Relaxed structures from a DFT study of WBr5 adsorbed on Si-terminated tetragonal WSi2(112) precovered with 14.5 Si per nm²

They can include metastable forms and reference structures, such as a clean host or a free molecule. Learned potentials proposed many of the starting structures, and made any amorphous part.

A slab (Br5Si78W25, net moment 1.3 μB), relaxed in rev-vdW-DF2 with the first 48 atoms held:
108
Lattice="12.8777 0 0 -3.2607 9.6582 0 0 0 27.5" pbc="T T F"
Si 3.079 3.092 6
Si 9.518 3.092 6
Si -0.154 6.311 6
Si 6.285 6.311 6
Si 3.051 9.531 6
Si 9.49 9.531 6
Si 5.51 2.3 6.67
Si 11.949 2.3 6.67
Si 2.276 5.519 6.67
Si 8.715 5.519 6.67
Si -0.957 8.739 6.67
Si 5.482 8.739 6.67
W 1.479 1.485 7.322
W 7.918 1.485 7.322
W 4.685 4.705 7.322
W 11.124 4.705 7.322
W 1.451 7.924 7.322
W 7.89 7.924 7.322
Si 3.887 0.671 7.973
Si 10.326 0.671 7.973
Si 0.654 3.89 7.973
Si 7.093 3.89 7.973
Si 3.86 7.109 7.973
Si 10.299 7.109 7.973
Si 3.085 3.098 8.643
Si 9.524 3.098 8.643
Si -0.148 6.317 8.643
Si 6.29 6.317 8.643
Si 3.057 9.537 8.643
Si 9.496 9.537 8.643
W 5.493 2.283 9.294
W 11.932 2.283 9.294
W 2.26 5.503 9.294
W 8.699 5.503 9.294
W -0.973 8.722 9.294
W 5.465 8.722 9.294
Si 1.462 1.468 9.946
Si 7.901 1.468 9.946
Si 4.668 4.688 9.946
Si 11.107 4.688 9.946
Si 1.435 7.907 9.946
Si 7.874 7.907 9.946
Si 3.893 0.676 10.616
Si 10.332 0.676 10.616
Si 0.66 3.896 10.616
Si 7.099 3.896 10.616
Si 3.866 7.115 10.616
Si 10.304 7.115 10.616
W 9.486 9.535 11.237
W 3.076 3.093 11.336
W 9.515 3.081 11.265
W -0.166 6.321 11.277
W 6.287 6.317 11.338
W 3.047 9.518 11.301
Si 5.503 2.258 11.892
Si 11.916 2.3 11.893
Si 2.259 5.504 11.928
Si 8.713 5.501 11.89
Si -1.024 8.736 11.932
Si 5.476 8.716 11.917
Si 1.447 1.447 12.599
Si 4.69 4.713 12.628
Si 11.102 4.69 12.647
Si 7.954 7.993 12.555
Si 7.93 1.46 12.679
Si 1.419 7.928 12.699
W 7.132 3.862 13.183
W 0.636 3.951 13.223
W 3.875 0.701 13.26
W 10.379 0.695 13.258
W 3.858 7.126 13.286
W 10.301 7.088 13.269
Si 9.568 3.117 13.849
Si -0.24 6.298 13.824
Si 6.351 6.233 13.937
Si 3.023 9.513 13.903
Si 2.947 3.084 13.971
Si -0.371 1.757 14.315
Si 5.431 2.554 14.474
Si 8.737 5.456 14.486
Si 5.366 9.034 14.48
Si 1.977 5.916 14.582
Si -1.049 8.744 14.57
Si 8.747 8.656 14.798
Si 2.804 1.277 15.614
Si -0.47 4.019 15.658
Si 4.761 5.982 15.651
Si 9.521 1.425 15.799
Si 7.734 3.276 15.787
Si 10.827 5.948 15.858
Si 4.99 0.371 15.984
Si 3.821 3.84 16.139
Si 7.179 7.21 16.096
Si 3.484 7.897 16.108
Si 0.559 0.557 16.154
Si -0.52 7.668 16.617
Si 11.551 2.104 16.872
Si 5.672 2.482 16.945
Si 1.588 4.352 16.934
Si 8.626 5.343 16.913
Si 1.612 6.678 16.936
Si 5.521 8.932 16.893
W -0.022 0.81 18.592
Br -1.049 8.861 18.658
Br 8.277 8.408 18.801
Br 1.508 3.012 18.927
Br 10.794 2.349 19.244
Br 0.479 0.777 21.084

A slab (Br5Si78W25), relaxed in rev-vdW-DF2 with the first 48 atoms held:
108
Lattice="12.8777 0 0 -3.2607 9.6582 0 0 0 27.5" pbc="T T F"
Si 3.079 3.092 6
Si 9.518 3.092 6
Si -0.154 6.311 6
Si 6.285 6.311 6
Si 3.051 9.531 6
Si 9.49 9.531 6
Si 5.51 2.3 6.67
Si 11.949 2.3 6.67
Si 2.276 5.519 6.67
Si 8.715 5.519 6.67
Si -0.957 8.739 6.67
Si 5.482 8.739 6.67
W 1.479 1.485 7.322
W 7.918 1.485 7.322
W 4.685 4.705 7.322
W 11.124 4.705 7.322
W 1.451 7.924 7.322
W 7.89 7.924 7.322
Si 3.887 0.671 7.973
Si 10.326 0.671 7.973
Si 0.654 3.89 7.973
Si 7.093 3.89 7.973
Si 3.86 7.109 7.973
Si 10.299 7.109 7.973
Si 3.085 3.098 8.643
Si 9.524 3.098 8.643
Si -0.148 6.317 8.643
Si 6.29 6.317 8.643
Si 3.057 9.537 8.643
Si 9.496 9.537 8.643
W 5.493 2.283 9.294
W 11.932 2.283 9.294
W 2.26 5.503 9.294
W 8.699 5.503 9.294
W -0.973 8.722 9.294
W 5.465 8.722 9.294
Si 1.462 1.468 9.946
Si 7.901 1.468 9.946
Si 4.668 4.688 9.946
Si 11.107 4.688 9.946
Si 1.435 7.907 9.946
Si 7.874 7.907 9.946
Si 3.893 0.676 10.616
Si 10.332 0.676 10.616
Si 0.66 3.896 10.616
Si 7.099 3.896 10.616
Si 3.866 7.115 10.616
Si 10.304 7.115 10.616
W 9.485 9.537 11.245
W 9.506 3.083 11.26
W -0.148 6.321 11.299
W 6.274 6.311 11.283
W 3.049 9.519 11.314
W 3.09 3.077 11.364
Si 5.507 2.255 11.908
Si 11.917 2.295 11.886
Si 2.261 5.506 11.916
Si 8.677 5.52 11.886
Si -1.027 8.731 11.948
Si 5.492 8.669 11.971
Si 7.926 7.97 12.513
Si 1.46 1.432 12.614
Si 7.943 1.492 12.64
Si 4.727 4.737 12.584
Si 11.104 4.7 12.633
Si 1.439 7.922 12.64
W 10.379 0.67 13.219
W 0.643 3.921 13.205
W 7.13 3.9 13.23
W 10.292 7.088 13.204
W 3.89 0.638 13.349
W 3.871 7.084 13.315
Si 9.576 3.198 13.805
Si -0.164 6.262 13.879
Si 3.082 9.469 13.891
Si 3.007 3.102 13.994
Si -0.44 1.817 14.339
Si 6.004 6.009 14.405
Si 5.457 2.549 14.529
Si 2.317 5.499 14.523
Si 8.533 5.681 14.455
Si -0.858 8.507 14.561
Si 5.335 9.271 14.628
Si 8.829 8.767 14.665
Si 2.654 1.4 15.637
Si 9.877 1.717 15.614
Si -0.498 4.191 15.623
Si 7.834 3.203 15.725
Si 10.7 5.954 15.656
Si 4.908 0.136 15.81
Si 3.117 7.662 15.853
Si 0.472 0.543 16.208
Si 7.662 7.215 16.162
Si 4.018 3.273 16.449
Si 4.85 5.488 16.523
Si 1.078 5.781 16.507
Si 5.584 8.148 16.687
Si -1.745 8.074 16.849
Si 5.972 2.012 16.889
Si 8.744 5.209 16.945
Si 11.802 2.239 17.004
Si 0.543 8.036 17.001
W 3.947 7.133 18.239
Br 2.217 5.137 18.536
Br 5.869 5.355 18.726
Br 5.455 9.367 18.679
Br 1.821 8.612 18.943
Br 3.957 7.078 20.819

A slab (Br5Si78W25, net moment 0.6 μB), relaxed in rev-vdW-DF2 with the first 48 atoms held:
108
Lattice="12.8777 0 0 -3.2607 9.6582 0 0 0 27.5" pbc="T T F"
Si 3.079 3.092 6
Si 9.518 3.092 6
Si -0.154 6.311 6
Si 6.285 6.311 6
Si 3.051 9.531 6
Si 9.49 9.531 6
Si 5.51 2.3 6.67
Si 11.949 2.3 6.67
Si 2.276 5.519 6.67
Si 8.715 5.519 6.67
Si -0.957 8.739 6.67
Si 5.482 8.739 6.67
W 1.479 1.485 7.322
W 7.918 1.485 7.322
W 4.685 4.705 7.322
W 11.124 4.705 7.322
W 1.451 7.924 7.322
W 7.89 7.924 7.322
Si 3.887 0.671 7.973
Si 10.326 0.671 7.973
Si 0.654 3.89 7.973
Si 7.093 3.89 7.973
Si 3.86 7.109 7.973
Si 10.299 7.109 7.973
Si 3.085 3.098 8.643
Si 9.524 3.098 8.643
Si -0.148 6.317 8.643
Si 6.29 6.317 8.643
Si 3.057 9.537 8.643
Si 9.496 9.537 8.643
W 5.493 2.283 9.294
W 11.932 2.283 9.294
W 2.26 5.503 9.294
W 8.699 5.503 9.294
W -0.973 8.722 9.294
W 5.465 8.722 9.294
Si 1.462 1.468 9.946
Si 7.901 1.468 9.946
Si 4.668 4.688 9.946
Si 11.107 4.688 9.946
Si 1.435 7.907 9.946
Si 7.874 7.907 9.946
Si 3.893 0.676 10.616
Si 10.332 0.676 10.616
Si 0.66 3.896 10.616
Si 7.099 3.896 10.616
Si 3.866 7.115 10.616
Si 10.304 7.115 10.616
W 9.509 3.08 11.249
W 9.491 9.534 11.234
W 3.083 3.084 11.325
W -0.159 6.329 11.285
W 6.285 6.317 11.327
W 3.041 9.519 11.321
Si 5.494 2.248 11.916
Si 11.919 2.284 11.895
Si 2.261 5.502 11.923
Si 8.717 5.501 11.883
Si 5.471 8.718 11.915
Si -1.028 8.742 11.964
Si 1.44 1.473 12.598
Si 4.684 4.715 12.609
Si 11.094 4.674 12.638
Si 7.959 8 12.55
Si 7.921 1.473 12.67
Si 1.428 7.929 12.706
W 10.351 0.704 13.221
W 0.64 3.936 13.169
W 7.131 3.88 13.181
W 3.869 0.69 13.333
W 3.87 7.119 13.322
W 10.321 7.085 13.256
Si 9.56 3.119 13.831
Si -0.219 6.253 13.841
Si 6.346 6.273 13.926
Si 3.02 9.536 13.923
Si 2.906 3.133 14.027
Si -0.506 1.865 14.4
Si 5.31 2.743 14.485
Si 8.684 5.5 14.464
Si 5.387 9.063 14.492
Si 2.069 5.776 14.551
Si -0.904 8.582 14.633
Si 8.854 8.722 14.74
Si 2.527 1.356 15.616
Si -0.438 4.126 15.623
Si 4.843 5.777 15.649
Si 9.695 1.465 15.79
Si 7.728 3.251 15.772
Si 10.737 5.856 15.796
Si 4.703 0.616 15.976
Si 7.324 7.25 15.996
Si 3.932 7.793 16.092
Si 0.371 0.589 16.195
Si 3.59 3.885 16.4
Si 1.426 5.214 16.776
Si -0.603 7.401 16.75
Si 5.593 2.576 16.941
Si 8.594 5.338 16.913
Si 11.702 2.257 16.968
Si 5.801 8.957 16.952
Si 1.897 8.25 17.083
Br -1.279 8.518 18.737
W 0.897 6.76 18.78
Br -0.891 4.972 18.912
Br 2.36 9.114 19.224
Br 3.151 5.659 19.303
Br 0.626 6.866 21.282
